Computed values

B2GP-PLYP-D3(BJ)//ωB97X-D3(BJ) predicts that the gas-phase dissociative ionization e⁻ + InMe2(SiH3) → InMe(SiH3)⁺ + CH3 + 2 e⁻ (remark: not checked against measurements) has a thermodynamic threshold energy at 0 K of 8.42 eV.
ωB97M-V//ωB97X-D3(BJ) gives the production of SH⁻ plus Y(SH)2 by dissociative attachment of a free electron to vapor-phase Y(SH)3 (remark: not checked against measurements) a thermodynamic threshold energy at 0 K of 1.87 eV.